Simulation summary

According to r2SCAN+rVV10, a surface Rh atom (bonded to 9 Rh, and to C of the adsorbate; 0.1 Å above the adsorbate-free surface's top heavy atom; one of 2 alike) beside intact adsorbed CH2 on bare Rh(111) (coverage 1.01 per nm²) (remark: at best metastable, as a reacted form is lower) has a shortest Rh–Rh bond of 2.66 angstrom, a longest Rh–Rh bond of 2.74 angstrom and a Rh–C(ads) bond length of 2.01 angstrom.